{"compound": "RhIr₃Ge₄", "space_group": "Pm", "method": "r2SCAN", "reflectivity at 450 nm [%]": 47, "reflectivity at 550 nm [%]": 44, "reflectivity at 633 nm [%]": 46, "reflectivity at 650 nm [%]": 46}
{"compound": "Ti4Pd5Zn", "space_group": "P4/mmm", "method": "r2SCAN", "reflectivity at 450 nm [%]": 46, "reflectivity at 550 nm [%]": 52, "reflectivity at 633 nm [%]": 58, "reflectivity at 650 nm [%]": 59}
{"compound": "Sc₂MgPd₄Ga", "space_group": "R3̄m", "method": "r2SCAN", "reflectivity at 450 nm [%]": 33, "reflectivity at 550 nm [%]": 39, "reflectivity at 633 nm [%]": 47, "reflectivity at 650 nm [%]": 53}
{"compound": "MgAuIn₂", "space_group": "Cmcm", "method": "r2SCAN", "reflectivity at 450 nm [%]": 75, "reflectivity at 550 nm [%]": 74, "reflectivity at 633 nm [%]": 71, "reflectivity at 650 nm [%]": 70}
{"compound": "BaLaAu₂Sb₂", "space_group": "P6₃/mmc", "method": "r2SCAN+rVV10", "reflectivity at 450 nm [%]": 42, "reflectivity at 550 nm [%]": 40, "reflectivity at 633 nm [%]": 39, "reflectivity at 650 nm [%]": 41}
{"compound": "MgRh₂Ga₄", "space_group": "P4₂/mnm", "method": "r2SCAN", "reflectivity at 450 nm [%]": 52, "reflectivity at 550 nm [%]": 47, "reflectivity at 633 nm [%]": 46, "reflectivity at 650 nm [%]": 46}
{"compound": "Nb2GaN", "space_group": "P63/mmc", "method": "r2SCAN", "reflectivity at 450 nm [%]": 57, "reflectivity at 550 nm [%]": 57, "reflectivity at 633 nm [%]": 57, "reflectivity at 650 nm [%]": 57}
{"compound": "Ti5Fe4Cu", "space_group": "P4/mmm", "method": "r2SCAN", "reflectivity at 450 nm [%]": 51, "reflectivity at 550 nm [%]": 51, "reflectivity at 633 nm [%]": 54, "reflectivity at 650 nm [%]": 54}
{"compound": "Zr₃Pd", "space_group": "Cmcm", "method": "r2SCAN", "reflectivity at 450 nm [%]": 61, "reflectivity at 550 nm [%]": 60, "reflectivity at 633 nm [%]": 63, "reflectivity at 650 nm [%]": 64}
{"compound": "PdPtAgAl", "space_group": "P4mm", "method": "r2SCAN", "reflectivity at 450 nm [%]": 53, "reflectivity at 550 nm [%]": 58, "reflectivity at 633 nm [%]": 68, "reflectivity at 650 nm [%]": 68}
{"compound": "CaLaIrGe2", "space_group": "C2/m", "method": "r2SCAN", "reflectivity at 450 nm [%]": 44, "reflectivity at 550 nm [%]": 45, "reflectivity at 633 nm [%]": 45, "reflectivity at 650 nm [%]": 45}
{"compound": "Ag₂Au₃S₃", "space_group": "C2", "method": "r2SCAN+rVV10", "reflectivity at 450 nm [%]": 33, "reflectivity at 550 nm [%]": 25, "reflectivity at 633 nm [%]": 24, "reflectivity at 650 nm [%]": 24}
{"compound": "Bi (bismuth)", "space_group": "Cmmm", "method": "r2SCAN+rVV10", "reflectivity at 450 nm [%]": 96, "reflectivity at 550 nm [%]": 96, "reflectivity at 633 nm [%]": 96, "reflectivity at 650 nm [%]": 96}
{"compound": "CaSc₂Zr₃N₆", "space_group": "C2/m", "method": "r2SCAN", "reflectivity at 450 nm [%]": 20, "reflectivity at 550 nm [%]": 6, "reflectivity at 633 nm [%]": 18, "reflectivity at 650 nm [%]": 34}
{"compound": "HfAu6Zn6", "space_group": "P6/mmm", "method": "r2SCAN", "reflectivity at 450 nm [%]": 62, "reflectivity at 550 nm [%]": 61, "reflectivity at 633 nm [%]": 62, "reflectivity at 650 nm [%]": 63}
{"compound": "ordered Ba₀.₅Ca₀.₅Zn₅", "space_group": "Pmmm", "method": "r2SCAN", "reflectivity at 450 nm [%]": 68, "reflectivity at 550 nm [%]": 67, "reflectivity at 633 nm [%]": 63, "reflectivity at 650 nm [%]": 64}
{"compound": "MnRh₄Ir", "space_group": "Cmmm", "method": "r2SCAN", "reflectivity at 450 nm [%]": 71, "reflectivity at 550 nm [%]": 73, "reflectivity at 633 nm [%]": 74, "reflectivity at 650 nm [%]": 74}
{"compound": "CaNi₂SiP", "space_group": "I4mm", "method": "r2SCAN", "reflectivity at 450 nm [%]": 39, "reflectivity at 550 nm [%]": 31, "reflectivity at 633 nm [%]": 43, "reflectivity at 650 nm [%]": 46}
{"compound": "Zr2CSe", "space_group": "R3m", "method": "r2SCAN", "reflectivity at 450 nm [%]": 33, "reflectivity at 550 nm [%]": 40, "reflectivity at 633 nm [%]": 42, "reflectivity at 650 nm [%]": 43}
{"compound": "CaPtAl6", "space_group": "P4/mmm", "method": "r2SCAN", "reflectivity at 450 nm [%]": 55, "reflectivity at 550 nm [%]": 54, "reflectivity at 633 nm [%]": 48, "reflectivity at 650 nm [%]": 47}
{"compound": "Ru₂CuZn", "space_group": "P4mm", "method": "r2SCAN", "reflectivity at 450 nm [%]": 66, "reflectivity at 550 nm [%]": 65, "reflectivity at 633 nm [%]": 63, "reflectivity at 650 nm [%]": 63}
{"compound": "MgPd₆As₂", "space_group": "C2/m", "method": "r2SCAN", "reflectivity at 450 nm [%]": 49, "reflectivity at 550 nm [%]": 56, "reflectivity at 633 nm [%]": 60, "reflectivity at 650 nm [%]": 61}
{"compound": "Pd₂PtAg", "space_group": "Cmmm", "method": "r2SCAN", "reflectivity at 450 nm [%]": 60, "reflectivity at 550 nm [%]": 65, "reflectivity at 633 nm [%]": 70, "reflectivity at 650 nm [%]": 71}
{"compound": "Mg₂RhTe", "space_group": "Cmcm", "method": "r2SCAN", "reflectivity at 450 nm [%]": 34, "reflectivity at 550 nm [%]": 36, "reflectivity at 633 nm [%]": 36, "reflectivity at 650 nm [%]": 36}
{"compound": "Pd₇SnAs₂Te₂", "space_group": "I4/mmm", "method": "r2SCAN", "reflectivity at 450 nm [%]": 62, "reflectivity at 550 nm [%]": 69, "reflectivity at 633 nm [%]": 69, "reflectivity at 650 nm [%]": 69}
{"compound": "WPd₁₂Ga₃", "space_group": "P4/mmm", "method": "r2SCAN", "reflectivity at 450 nm [%]": 62, "reflectivity at 550 nm [%]": 61, "reflectivity at 633 nm [%]": 65, "reflectivity at 650 nm [%]": 65}
{"compound": "MgPt2Zn", "space_group": "I4/mmm", "method": "r2SCAN", "reflectivity at 450 nm [%]": 54, "reflectivity at 550 nm [%]": 58, "reflectivity at 633 nm [%]": 61, "reflectivity at 650 nm [%]": 61}
{"compound": "Cu₂Sn₃", "space_group": "R3̄c", "method": "r2SCAN", "reflectivity at 450 nm [%]": 80, "reflectivity at 550 nm [%]": 83, "reflectivity at 633 nm [%]": 83, "reflectivity at 650 nm [%]": 83}
{"compound": "La₂Zn₂Si₃", "space_group": "Cmcm", "method": "r2SCAN", "reflectivity at 450 nm [%]": 48, "reflectivity at 550 nm [%]": 52, "reflectivity at 633 nm [%]": 55, "reflectivity at 650 nm [%]": 56}
{"compound": "Sc6SiAs2Se3", "space_group": "C2/m", "method": "r2SCAN", "reflectivity at 450 nm [%]": 34, "reflectivity at 550 nm [%]": 36, "reflectivity at 633 nm [%]": 37, "reflectivity at 650 nm [%]": 37}
{"compound": "La5RuPb3", "space_group": "P63/mcm", "method": "r2SCAN", "reflectivity at 450 nm [%]": 49, "reflectivity at 550 nm [%]": 49, "reflectivity at 633 nm [%]": 50, "reflectivity at 650 nm [%]": 49}
{"compound": "Ti2Ru3Al", "space_group": "P4/mmm", "method": "r2SCAN", "reflectivity at 450 nm [%]": 59, "reflectivity at 550 nm [%]": 55, "reflectivity at 633 nm [%]": 52, "reflectivity at 650 nm [%]": 52}